## structurally amorphous Ru36Si24N40, quenched from the melt, no thermal motion
LDA + Kubo-Greenwood on PBEsol geometries results
remark: the same calculation in r2SCAN missed its lab check on glasses; the true value may be far higher, owing to localization; glasses richer in Si come out far too low; some light atoms bonded to each other; its elements have begun to separate, so it may depend on the cell's size; quenched so fast that a real film may be bonded otherwise; not fully relaxed; a learned potential made the glass
residual resistivity: 380 μΩ cm

## Si in Fd-3m, no. 227, substitutional Cd on the Si site at the 90° Shockley partial dislocation, Burgers vector 1/6⟨112⟩, line along ⟨110⟩, glide plane (111), core structure: glide set, with the single-period reconstruction, one defect per 15.4 Å of line
HSE06 on r²SCAN geometries results
remark: the same calculation in r2SCAN missed its lab check
binding energy to the dislocation (positive if they attract, Fermi level at mid-gap, charge 0 at the core and -1 in the bulk): 1.35 eV
binding energy to the dislocation (positive if they attract, charge 0): 1.46 eV
binding energy to the dislocation (positive if they attract, charge -1): 1.09 eV
binding energy to the dislocation (positive if they attract, charge -2): 1.00 eV

## Zn(C2H5)(acac) surface species on the (111) facet of Pt, acac: acetylacetonate
rev-vdW-DF2 results
remark: a bond is so stretched that an adsorbate may be little more than its pieces; a pose with a barely broken bond is lower; some starts fell apart, so it may be short-lived
zero-point energy change on adsorption: -0.02 eV
net Bader charge on the adsorbate: 0.38 e
work function change on adsorption (one adsorbate per 1.69 nm²): -1.04 eV
highest harmonic wavenumber of the adsorbate: 3048 cm-1

## SiCl2I2 adsorbed on the Si-terminated Mo5Si3(110) surface
detailed balance with unit sticking on optB88-vdW//rev-vdW-DF2 results
remark: the same calculation in rev-vdW-DF2 missed its lab check on binding energies
log10 of the desorption rate constant in s⁻¹ (200 °C): 8.8
log10 of the desorption rate constant in s⁻¹ (300 °C): 10.1
log10 of the desorption rate constant in s⁻¹ (400 °C): 11.0

## amorphous In-Ga-Zn-O (In:Ga:Zn = 1:4:1), In atom (neighbours O at 2.12, 2.13, 2.16 and 2.27 Å; H at 1.77 Å; nearest metal Ga at 3.17 Å; 1.77 Å from the defect) at an O vacancy holding two H (charge 0; as two H on metals; the missing O was bonded to 1 In, 1 Ga and 1 Zn; nearest metals Ga at 1.7 Å, Zn at 2.1 Å, In at 2.3 Å, Ga at 3.3 Å and Ga at 3.7 Å)
LAK ΔSCF on r²SCAN geometries results
remark: not checked against measurements; a learned potential made the glass
core-level In 3d binding-energy shift (relative to its element's mean in the defect-free film): 0.03 eV

## adsorbate-free Nb(110), etch step CHF3(g) → CHF (on 4 Nb) + 2 F (each on 3 Nb) (CHF3 breaking its C-F bond), periodic surface cell, 1.23 nm² in area
transition-state theory on rev-vdW-DF2//r²SCAN+rVV10 results
remark: not checked against measurements
log10 of the rate of crossing the barrier in s⁻¹ (from the gas at 1 Torr, per free site, 25 °C): -5.7
log10 of the rate of crossing the barrier in s⁻¹ (from the gas at 1 Torr, per free site, 250 °C): -2.0
log10 of the rate of crossing the barrier in s⁻¹ (from the gas at 1 Torr, per free site, 600 °C): 0.2
log10 of the rate constant of crossing the barrier in s⁻¹ (from the adsorbed state, 25 °C): 2.9

## the second transition state in the aqueous cleavage of the Ge-O bond of Ge(GeH3)2(OH)-OGeH3 (a cluster model of germanium's native oxide) by HF, 3 further explicit waters, etchant at 1 mol/L, associative path; at this point: Ge-O breaks
ωB97M-V/SMD//B3LYP-D4 results
Ge-O Wiberg bond order (bond to the leaving group): 0.13
intrinsic atomic orbital charge on the central Ge: 0.94 e
intrinsic atomic orbital charge on the leaving O: -0.82 e

## reaction consuming 5 Ti(C6H6)2(g) and 3 SiH3N(CH3)2(g) and releasing 10 C6H6(g), 3 CH3NCH2(g) and 6 H2(g) per Ti5Si3(s) formed
optB88-vdW//rev-vdW-DF2 results
remark: this method missed its lab check, putting depositions too far uphill
electronic reaction energy: -1.66 eV
reaction free energy with each gas at 1 bar (200 °C): -8.97 eV
reaction free energy with each gas at 1 bar (300 °C): -10.37 eV
reaction free energy with each gas at 1 bar (400 °C): -11.76 eV

## amorphous Ga-Zn-O with Ga:Zn = 1:2, O atom (bonded to 3 Ga; 3.64 Å from the defect) at interstitial H (charge -1; as a hydroxyl; nearest metals Zn at 2.4 Å, Zn at 2.5 Å, Ga at 2.6 Å, Zn at 2.7 Å and Ga at 3.2 Å)
HSE06 on r²SCAN geometries results
remark: such values missed their lab check; a learned potential made the glass; the structure isn't a minimum in HSE06; metals trap two of the electrons, and in HSE06 such forms are almost never as stable as charge +1; includes a lasting rearrangement of the glass
quadrupole coupling C_Q of ¹⁷O: 5.82 MHz

## shorted thin-film capacitor of wurtzite-structured Al0.67Sc0.33N(0001) with Ti-terminated TiN(111) as top and bottom electrodes, 8 cation planes thick, ordered alloy with zigzag chains of the rarer cation, rock-salt TiN strained to fit the film, abrupt single-domain model, with 1 N removed and 1 O added for each outermost cation at its top interface
TASK on r²SCAN+rVV10 geometries results
remark: not checked against measurements; the electrode is strained by up to 5.6%; a band edge is near the Fermi level in r2SCAN+rVV10, so carriers may spill into the film; such voltages were far off in lab checks, mostly with the wrong sign
built-in voltage (top electron barrier minus bottom, at zero displacement field): -0.58 V

## α-cristobalite SiO2(101) surface with 4.9 single silanol groups per nm², band of the Si-O stretch of OH bonded to Si (mixed with the motion of the slab's own bonds; the lower in wavenumber of 2 such; 2 modes per cell) at the reacting site after the step O-H* + Si(nPr)(OMe)3 → O-Si(nPr)(OMe)2* + MeOH, computational cell 1.6 nm² in area
rev-vdW-DF2 results
remark: the product may have lower forms
mean length of the stretching bonds: 1.644 Å

## regular As–As bond with 2 extra F near the interface of As-terminated GaAs(001) capped by Al2O3, 1.0 Å deep in GaAs, interface 1, top As-terminated GaAs(001)/Al2O3 interface
HISS results
remark: one site in one model; one charge is only metastable; the passivant doesn't stay bonded at the defect; the defect moves or rebonds away from this site; the same calculation in HSE06 missed its lab check
transition level above valence band of GaAs (0/-2): -0.56 eV
transition level above valence band of GaAs (-1/-2): -1.73 eV

## reaction Mo((CH3)3CN)2(N(CH3)2)2(g) + 2 SiH3Cl(g) → MoSi2(s) + 2 (CH3)3CNH2(g) + 2 CH3NCH2(g) + H2(g) + 2 HCl(g)
r²SCAN+rVV10//rev-vdW-DF2 results
remark: this method missed its lab check, putting depositions too far uphill
electronic reaction energy: 0.58 eV
reaction free energy with each gas at 1 bar (200 °C): -1.98 eV
reaction free energy with each gas at 1 bar (300 °C): -2.50 eV
reaction free energy with each gas at 1 bar (400 °C): -3.02 eV

## interstitial F atom beneath the Mo(100) surface, F adlayer at 10.1 at./nm² (8 at./cell), most weakly held atom buried at its energetically preferred site 2.15–4.3 Å down, rest of the layer still on the surface
rev-vdW-DF2 results
vibrational frequency of F in the fixed host (lowest of three modes): 311 cm⁻¹
vibrational frequency of F in the fixed host (middle of three modes): 476 cm⁻¹
vibrational frequency of F in the fixed host (highest of three modes): 517 cm⁻¹

## PtAl2 in Fm-3m, no. 225, N interstitial defect, ground-state interstitial configuration, 4 Al nearest neighbours of N, Pt host atoms displaced from ideal positions, μ_N from N2 gas
r2SCAN meta-GGA results
remark: not checked against measurements; the lowest interstitial has a host atom off its site, which may take a high barrier to reach; in the undisturbed crystal it would dissolve less, bind to vacancies much more strongly and perhaps move faster
solution energy (without zero-point energy): 0.31 eV
solution energy (with zero-point energy): 0.32 eV

## amorphous In-Ga-O with In:Ga = 2:1, O atom (bonded to 3 In and 1 Ga at 1.94 to 2.34 Å), non-defective cell, melt-quench realization 6
r²SCAN with semicore states results
remark: such values missed their lab check; a learned potential made the glass
quadrupole coupling C_Q of ¹⁷O: -2.59 MHz